r2SCAN+rVV10//rev-vdW-DF2 run on reaction Al(hfac)* → Al* + hfac* on Al/Cu-terminated θ-CuAl2(101), hfac: hexafluoroacetylacetonate (remark: this method puts whole depositions too far uphill; the surface itself rearranges) finished: reaction energy with each species adsorbed separately = 0.42 eV
rev-vdW-DF2 run on conversion of surface-bound CO to surface C and surface O on rhodium (211) already carrying 9.4 CO per square nanometre, supercell area of 1.07 nm² (remark: not checked against measurements) finished: reaction energy with each species adsorbed separately = 1.00 eV
optB88-vdW//rev-vdW-DF2 run on dissociation of adsorbed HCOOH into adsorbed HCOO and H on Ir(111) at an EtCp precoverage of 1.2 nm⁻², supercell area of 1.61 nm² (remark: not checked against measurements) finished: reaction energy with each species adsorbed separately = -0.60 eV